According to DFT-PBEsol, BaSn2Te3 in C2/c has a formation energy of -0.73 eV per atom.
At the DFT-PBEsol level, Mn2FePdNi2 intermetallic in P4mm, no. 99 shows a volume of 12.3 Å³ per atom.
According to DFT-r2SCAN, a neutral O monovacancy (site 4 of 4) in lithium yttrium tungsten oxide (LiYW2O8) in P2/c, no. 13 (48-atom host supercell) has a calculated widest gap near the Fermi level of 2.842 eV and a calculated gap between filled and empty levels of 1.215 eV.
At the rigid-ion Morse (force field) level, aluminum titanium oxide (Al4Ti3O12) in R-3, no. 148 shows a volume of 9.3 Å³ per atom.
According to DFT-r2SCAN, GaAlSb2 in C222 has a density of states within about 0.4 eV of the Fermi level of 0.333 states/eV per atom.
According to DFT-r2SCAN, a Te substitutional on S (site 3 of 7) in a sheet of W5S7Se3 (1 out of 14) (remark: doubtful) has an electron affinity of 3.87 eV.
At the SevenNet-l3i5 (machine-learned potential) level, Pt6Zn2Pb3Sb in Pm (remark: doubtful: it relaxed to a cell whose proportions differ from the given one's by over 8%) shows a formation energy of -0.32 eV per atom.
According to DFT-PBEsol, a Cd substitutional on Mn in manganese gold selenide (MnAuSe4) in P2/m, no. 10 (doped with 25% cadmium) has a density of states within about 0.4 eV of the Fermi level of 0.412 states/eV per atom, a spin polarisation near the Fermi level of -30.39 %, a net spin moment of the cell of 6.663 μB and a largest spin moment on one atom of 2.408 μB.
At the BEEF-vdW level, a P substitutional on Ti in calcium titanium oxide (CaTi2O4) in Cmcm, no. 63 (doped with 25% phosphorus) shows a density of states within about 0.4 eV of the Fermi level of 0.280 states/eV per atom.
At the DFT-HSE06 level, Hf substituting for Zn in ZnTe in F-43m (6.25% Hf) shows a calculated widest gap near the Fermi level of 1.643 eV, a calculated gap between filled and empty levels of 0.401 eV, a net spin moment of the cell of 2 μB and a largest spin moment on one atom of 1.045 μB. In experiments on undoped ZnTe (sphalerite, F-43m), the band gap is 2.25 eV (at Γ).
According to HISS, a (010) slab of SrSbS2I in P21/m, no. 11 (d_slab = 13.1 Å) has an ionization potential of 5.71 eV.
According to OFR2, Ca4La2As3O2 in I4/mmm, no. 139 (remark: doubtful: it includes the strain energy of another functional's geometry) has a formation energy of -2.01 eV per atom.